substitutional O at the Al site 4.9 Å below the Al/Sc-terminated Al3Sc(111) surface, oxygen relaxes away from the ideal site by rev-vdW-DF2 (remark: this method missed its lab check on pure metals) => substitution energy (O taken from gaseous H2O minus H2, Al returned to solid Al) 0.25 eV
single Bi atom on Se-deficient freestanding monolayer 1T-PtSe2, one Se atom removed from the top surface, adsorbed from above, 47-atom sheet supercell by HSE06+rVV10 on r2SCAN+rVV10 geometries => highest filled level relative to the vacuum (on the atom's side) -5.58 eV, lowest empty level relative to the vacuum (on the atom's side) -5.19 eV
SiHCl on the silicon-terminated IrSi(011) surface, Miller index referred to axes b < a < c by r2SCAN+rVV10//rev-vdW-DF2 (remark: the same calculation in rev-vdW-DF2 missed its lab check) => formation energy (against SiH4(g), HCl(g) and H2(g)) -2.53 eV
amorphous ternary oxide containing indium and gallium in a mole ratio of 1 to 1, In atom (bonded to 6 O; 2.70 Å from the defect) at interstitial H (charge -1; as a hydroxyl; nearest metals Ga at 2.4 Å, Ga at 2.5 Å, In at 2.7 Å, In at 2.7 Å and Ga at 2.7 Å) by LAK on r2SCAN geometries (remark: such values missed their lab check, which had only other elements; a learned potential made the glass; metals trap two of the electrons, and in HSE06 such forms are almost never as stable as charge +1; includes a lasting rearrangement of the glass) => quadrupole coupling C_Q of ¹¹⁵In -362 MHz